Computed values

According to HISS + transition-state theory with a kT/h prefactor, an O vacancy near the interface of SiO$_{2}$ on a Si$_{0.75}$Ge$_{0.25}$(110) layer strained to the Si lattice (0.1 Å into the Si0.75Ge0.25 from interface 1, total charge 0, reaction: Si-Si + H2 → Si-H + H-Si) (remark: one path at one site in one model; not checked against measurements) has a log10 of the zero-point-corrected forward rate per second (at 125 °C) of -17.0, a log10 of the zero-point-corrected forward rate per second (at 400 °C) of -4.5, a log10 of the zero-point-corrected reverse rate per second (at 125 °C) of -20.3 and a log10 of the zero-point-corrected reverse rate per second (at 400 °C) of -6.5.

At the r2SCAN+rVV10 + transition-state theory with a kT/h prefactor level, a near-interface Si dangling bond with two C and one N back-bonds at nitrided SiO2 on 4H-SiC(11-20) (0.6 Å into the 4H-SiC from interface 1, total charge 0, reaction: Si-H + NH3 → Si-NH2 + H2) (remark: one path at one site in one model; the bonds that change differ from those named; not checked against measurements) shows a log10 of the zero-point-corrected forward rate per second (at 125 °C) of 2.0, a log10 of the zero-point-corrected forward rate per second (at 400 °C) of 6.7, a log10 of the zero-point-corrected reverse rate per second (at 125 °C) of -8.9 and a log10 of the zero-point-corrected reverse rate per second (at 400 °C) of 0.2.